Simulation summary

DFT (PBEsol) gives BiIn3Au3Sb2 (space group P3m1, trigonal) a length of lattice vector a of 4.631 Å, a c-axis length of 12.12 Å, a density of 10.24 g/cc, a nearest-neighbor distance averaged over all atoms of 2.869 Å and a minimum interatomic distance of 2.825 Å.
hybrid DFT (HSE06) gives CsPSSe2 (space group Immm, orthorhombic) a length of lattice vector a of 7.532 Å, a length of lattice vector b of 9.637 Å, a c-axis length of 9.890 Å, a density of 3.274 g/cc, a nearest-neighbor distance averaged over all atoms of 2.474 Å and a minimum interatomic distance of 2.127 Å.
DFT (r2SCAN) predicts that an As-for-Ge substitution (5-fold site) in InIr4Ca2Ge3 (space group C222, orthorhombic) (1 in 9) has a length of lattice vector a of 5.912 Å, a length of lattice vector b of 5.907 Å, a c-axis length of 10.64 Å, an average distance from the dopant site to its 5 nearest neighbors of 2.446 Å and an atomic volume change ΔΩ/Ω_0 of -0.498 %.
DFT (r2SCAN) gives SnAu2Y2 (space group P4_2/mnm, tetragonal) a length of lattice vector a of 7.881 Å, a c-axis length of 7.518 Å, a density of 9.822 g/cc, a nearest-neighbor distance averaged over all atoms of 2.929 Å and a minimum interatomic distance of 2.830 Å.